First-principles data

KGaSi in P6₃/mmc | BEEF-vdW | bulk modulus 32 GPa
CsLiHfBr₄Cl₂ in C2 | HSE06 | calculated smallest direct gap 4.776 eV
ZrMoSi2 in P21/m | LDA | density of states N(E) averaged over approximately EF ± 0.2 eV 0.479 states/eV per atom
HfNb₃Ru₂N₆ in P3m1 | r²SCAN | cell volume per atom 11 Å^3/atom